Calculated properties

interstitial H near the interface of Al2O3 on Al0.25Ga0.75N(0001), 2.4 Å into the Al0.25Ga0.75N from interface 2, the N face, (000-1), of Al0.25Ga0.75N against Al2O3, bonded to 1 N at charge +1, bonded to 2 Al + 1 Ga at charge -1
functional: HSE
remark: one site in one model; a metastable level; this method missed its lab check; includes rebonding
Franck–Condon (vertical) charge transition level, 0 → -1, above the Al₀.₂₅Ga₀.₇₅N valence band edge: 3.25 eV
reorganisation energy released in charge state -1 after vertical charge transition from 0: 1.34 eV
Franck–Condon (vertical) charge transition level, -1 → 0, above the Al₀.₂₅Ga₀.₇₅N valence band edge: 0.80 eV
reorganisation energy released in charge state 0 after vertical charge transition from -1: 1.10 eV
ΔQ (0/-1): 1.9 amu^½ Å